Calculated properties

According to DFT (r2SCAN), orthorhombic Cu₄Co₃Hf₂ [Fmmm] (remark: elastically unstable) has a D_calc of 11 g/cm^3. According to DFT (r2SCAN), Sr3PdPt8 [R-3m] has a L* of 82, an a* of -1, a colour coordinate b* of 5 and a C* of 5. At the r2SCAN+rVV10 level, monoclinic C₁₀H₂₂N₄S₂ [P2₁/c] shows an EFG tensor eigenvalue Vzz for S of 21.5 ×10²¹ V/m², a S quadrupolar asymmetry parameter ηQ of 0.02, an abs(CQ) for S of 36.0 MHz and a highest S NQR frequency of 18.0 MHz. According to r2SCAN+rVV10, monoclinic PdS₂ [C2/m] has a formation enthalpy of -0.29 eV/atom. In experiments on PdS2 (Pbca), the formation enthalpy is -81.2 kJ/mol, or -0.281 eV/atom (298 K).